Simulation summary

| Crystal | Symmetry | Method | Density of electronic states at ε_F [per eV per atom] |
|---|---|---|---|
| Zr2V4Ge3C3 | C2/c | r2SCAN | 0.61 |